First-principles data

one-shot HSE06 on r2SCAN+rVV10 orbitals and geometries gives an m-Hf0.5Zr0.5O2 (001) slab in vacuum (P21/c, 6 cation layers) (Hf and Zr in alternate planes, 2×1 cell, bare, doped with 1 Ce for Hf per 53 Å² cell, dopants in the second cation layer at the face with the lower vacuum level before doping) (remark: the same calculation in r2SCAN+rVV10 missed its lab check) a segregation energy from the film's middle (negative if favorable) of -0.099 eV per Ce. r²SCAN predicts that an O monovacancy in fluorite ceria (net spin 0 μB at charge +2 and 1 μB at charge +1) (remark: depends on the cell's size) has a mass-weighted displacement ΔQ between the charge states (+2/+1) of 0.09 amu^½ Å and a largest displacement of an atom between the charge states (+2/+1) of 0.01 Å. harmonic transition-state theory on rev-vdW-DF2 predicts that the reaction Ru(C2H4)Cl(CO)3* → RuCl(CO)3* + C2H4* on Al/Ru-terminated RuAl(110) (remark: this method missed its lab check on barriers; a ligand is bound by another atom than usual; no saddle was found on the path) has a log10 of the forward rate constant in s⁻¹ (200 °C) of 5.4, a log10 of the forward rate constant in s⁻¹ (300 °C) of 7.5 and a log10 of the forward rate constant in s⁻¹ (400 °C) of 9.0. HSE gives Ge on Hf's site near the interface of monoclinic HfO2(001) on amorphous SiO2 (0.5 Å into the monoclinic HfO2 from interface 2, at a site bonded to 7 O) (remark: one site in one model; involves a charge at which the stack's own anions bond to each other; this method missed its lab check) a transition level above valence band of monoclinic HfO2 (+2/0) of 1.21 eV, a transition level below conduction band of monoclinic HfO2 (+2/0) of 4.47 eV, a transition level above valence band of amorphous SiO2 (+2/0) of 1.82 eV and a transition level below conduction band of amorphous SiO2 (+2/0) of 5.65 eV. HSE06 ΔSCF on r2SCAN+rVV10 geometries predicts that a C atom (bonded to H and 2 C) of intact adsorbed hexafluoroacetylacetone (enol) on amorphous Si2N2O terminated with 1.7 NH2, 3.4 OH and 3.4 NH per nm² (coverage 0.85 per nm²) (remark: its lab check passed, but had no case like this; one small patch, and a learned potential made the glass; the surface is metastable, as it has a lower form; at best metastable, as a reacted form is lower) has a core-level C 1s binding energy (from the vacuum level of the adsorbate-free surface, calibrated to one measured line) of 289.75 eV. r²SCAN gives an Hf atom occupying an W site in amorphous W64B20N16 (mean over sites) (remark: not checked against measurements; a learned potential made the glass) a substitution energy (against bulk Hf and bulk W) of -0.64 eV. ωB97M-V//ωB97X-D3(BJ) predicts that the gas-phase protolysis In(CH3)(OH)2 + H2O → In(OH)3 + CH4 has a Eckart tunneling factor at the highest transition state (100 °C) of 5.5, a Eckart tunneling factor at the highest transition state (200 °C) of 2.6, a Eckart tunneling factor at the highest transition state (300 °C) of 1.9 and a Eckart tunneling factor at the highest transition state (400 °C) of 1.6. r2SCAN on HSE06 geometries gives Mo on Al's site in wurtzite AlN [P63mc] (charge 0, spin 1/2, about Cs symmetry, nucleus: Al with 4 N at 1.87 to 1.91 Å, 3.3 Å from the atom with the most spin, mean of 2 alike) (remark: the ground state is unsure; the sign means little, as η is near 1) a quadrupole coupling eQVzz/h of ²⁷Al of -2.97 MHz. GGA-PBEsol gives Ba/Zr co-doped SrTiO3 perovskite (4 Ba replacing Sr and 4 Zr replacing Ti per 8 f.u.) (one quasi-random cell, stress-free, space group P1, pseudocubic axes a ≤ b ≤ c) (remark: not checked against measurements; the cell is polar, so this may be a frozen ferroelectric's response; omits the quantum motion that keeps real SrTiO3 non-polar; includes local shifts around the defects) an ionic polarization from formal charges of 14.4 μC/cm². ωB97X-D3(BJ) predicts that the gas-phase ligand exchange B(CH2CH3)(CH3)2 + Zn(C2H5)2 → B(CH2CH3)2(CH3) + Zn(C2H5)(CH3) has a B-C distance (reacting bond in the first reactant) of 1.58 Å, a B-C Mayer bond order (reacting bond in the first reactant) of 1.20, a Hirshfeld charge on the B in the first reactant of 0.20 e, a Zn-C distance (reacting bond in the second reactant) of 1.96 Å, a Zn-C Mayer bond order (reacting bond in the second reactant) of 0.97 and a Hirshfeld charge on the Zn in the second reactant of 0.48 e. HSE06 on r2SCAN geometries predicts that an O atom (bonded to 1 In and 3 Zn; 2.79 Å from the defect) at an O vacancy with one H 4.0 Å away (charge -1; as H on metal; the missing O was bonded to 4 Zn; the metals nearest to the vacant site are In at 1.9 Å, Zn at 2.0 Å, Zn at 2.0 Å, Zn at 2.0 Å and In at 3.2 Å) in indium zinc oxide (amorphous, 1 In per 5 Zn) (remark: such values missed their lab check; a learned potential made the glass; it may ionize in a larger cell; metals trap two of the electrons, and in HSE06 such forms are almost never as stable as charge +1) has a quadrupole coupling C_Q of ¹⁷O of -2.30 MHz. r²SCAN gives Cr on the C site in Si2CN4 (silicon carbodiimide nitride) [Aea2] a distance from the Cr atom to its nearest neighbour, N (charge -2) of 1.70 Å, a displacement of the Cr atom from the lattice site (charge -2) of 1.16 Å, a distance from the Cr atom to its nearest neighbour, N (charge -3) of 1.67 Å and a displacement of the Cr atom from the lattice site (charge -3) of 1.23 Å. PBEsol on r2SCAN geometries predicts that vacancy-mediated migration of Fe in AlTi2N [P63/mmc] (on Al's site, paired with a vacancy of Al) (remark: not checked against measurements; activation energies built on it missed their lab check) has a migration barrier (within the (001) plane) of 0.82 eV and a top of the highest hop in which the guest moves (above the lowest guest-vacancy pair) of 0.70 eV. ωB97M-V/SMD//B3LYP-D4 predicts that the second transition state in the aqueous cleavage of the Sn-O bond of Sn(CH3)(OH)2-OSn(OH)2CH3 (a cluster model of a tin-oxo resist) by HO2⁻ (keeping its O-O bond) (3 further explicit waters, etchant at 1 mol/L, a path on which the metal first binds the new group; at this point: Sn-O breaks) has a Sn-O Wiberg bond order (bond to the leaving group) of 0.09, an intrinsic atomic orbital charge on the central Sn of 1.80 e and an intrinsic atomic orbital charge on the leaving O of -0.88 e. r2SCAN-D4//ωB97X-D3(BJ) predicts that the bimolecular oxidative-addition reaction between RhCl(PF3)(g) and H2S(g) producing RhH(SH)Cl(PF3)(g) (remark: the same calculation in ωB97M-V missed its lab check on transition metals' reaction enthalpies) has a reaction enthalpy at 298 K of -153.4 kJ/mol. PBE0-D3(BJ)//ωB97X-D3(BJ) predicts that the protolytic elimination of HCl from SnClF3 + HF to form SnF4 in the gas phase has a reaction enthalpy at 298 K of 41.9 kJ/mol.